First-principles data

The recoil ejection of AlBr from the surface of pristine Al(110) after an uptake of 1.1 Br atoms nm⁻² (0.90 nm² cell, 0 K, one simulation of a 2.765 eV kick along the outward normal to the whole AlBr unit, which is anchored by 7 Al-Al bonds and whose Al sits 2.32 Å below the top atom) was studied in r2SCAN molecular dynamics, where its largest slab-atom displacement at the moment the ejected AlBr comes clear equals 0.14 Å.
Within r2SCAN molecular dynamics, the recoil ejection of TiO from the surface of initially bare TiN(100), then modified (N replaced by 2 O: 8.4 per nm²) (kick along the outward normal to the group TiO as a whole with ligands that it shared with its neighbours, which has 3 Ti-O and 1 O-Ti bonds to the surface and whose Ti lies 0.61 Å below the highest atom, 0.71 nm² cell at 0 K, one trajectory after a recoil of 13.89 eV) is found to have a largest slab-atom displacement at the moment the ejected TiO comes clear of 1.59 Å.